Compound & Symmetry & Method & Electron effective mass [mₑ] \\
\hline
GaVO4 & Cmcm, No. 63 & DFT (PBEsol) & 2.89 \\
CsH2I & Pmmn, No. 59 & mBEEF & 1.10 \\
Zn2OS & I-42d & DFT (PBEsol) & 0.15 \\
MgZnSe2 & Pmc21, No. 26 & HSE06 hybrid DFT & 0.17 \\